DFT results

Calculations on orthorhombic SrCu2O3 (Cmmm) (temperature: 300) with HSE06 yield a share of the heat-carrying phonons' scattering that is by four-phonon collisions at 300 K by the Boltzmann equation in HSE06 of 8.1 % and a free path beyond which half of the heat is carried at 300 K by the Boltzmann equation in HSE06 of 14.0 nm.
Calculations on haydeeite (Cu3Mg(OH)6Cl2) with HSE06+D3 yield a share of the heat-carrying phonons' scattering that is by four-phonon collisions at 300 K by the Boltzmann equation in HSE06 of 14.5 %, a free path beyond which half of the heat is carried at 300 K by the Boltzmann equation in HSE06 of 32.4 nm and a rise in the lattice thermal conductivity in HSE06 at 300 K with one isotope of each element of 2.1 %.
With HSE06, we obtain for trigonal BiMn2O6 (P-31m) (temperature: 300) a share of the heat-carrying phonons' scattering that is by four-phonon collisions at 300 K by the Boltzmann equation in HSE06 of 10.5 % and a free path beyond which half of the heat is carried at 300 K by the Boltzmann equation in HSE06 of 23.5 nm.
With HSE06, we obtain for defect chalcopyrite cobalt thiogallate (temperature: 300) a share of the heat-carrying phonons' scattering that is by four-phonon collisions at 300 K by the Boltzmann equation in HSE06 of 6.6 % and a free path beyond which half of the heat is carried at 300 K by the Boltzmann equation in HSE06 of 156.7 nm.